When the Mo 3d5/2 core level of SrMoO3 in C2/m, no. 12 is calculated with HSE06, the core-level binding energy referenced to the VBM is 227.55 eV. When the S 2p core level of rock salt CaS in Fm-3m, no. 225 (reference: 2H-TaS2, in space group 194) is calculated with r2SCAN, the core-level binding energy referenced to the VBM is 159.94 eV, the core-level shift (CLS) is -0.87 eV, the ΔBE (initial-state contribution) is -1.90 eV and the final-state relaxation component of ΔBE is 1.03 eV. When the Mg 2p core level of melilite-type Ba2MgSi2O7 (reference: magnesium, in space group 194) is calculated with r2SCAN, the core-level binding energy referenced to the VBM is 47.77 eV, the core-level shift (CLS) is -1.73 eV, the ΔBE (initial-state contribution) is -4.35 eV and the final-state relaxation component of ΔBE is 2.62 eV. We ran HSE06 on the O 1s core level of Ca2PO3N in Pnma, no. 62 and found that its core-level binding energy referenced to the VBM is 528.71 eV. When the Sn 3d core level of SrSnO3 in Imma, no. 74 (reference: white tin, in space group 141) is calculated with r2SCAN, the core-level binding energy referenced to the VBM is 484.28 eV, the core-level shift (CLS) is -0.62 eV, the ΔBE (initial-state contribution) is -2.40 eV and the final-state relaxation component of ΔBE is 1.78 eV. We ran r2SCAN on the Sr 3d core level of SrAl4O7 in C2/c, no. 15 (reference: strontium, in space group 225) and found that its core-level binding energy referenced to the VBM is 131.71 eV, its core-level shift (CLS) is -2.49 eV, its ΔBE (initial-state contribution) is -4.75 eV and its final-state relaxation component of ΔBE is 2.26 eV. When the Si 2p3/2 core level of γ-Ca2SiO4 in Pnma is calculated with HSE06, the core-level binding energy referenced to the VBM is 97.98 eV. When the Ga 2p3/2 core level of ordered Ga0.875Al0.125As in F-43m, no. 216 is calculated with HSE06, the core-level binding energy referenced to the VBM is 1113.66 eV.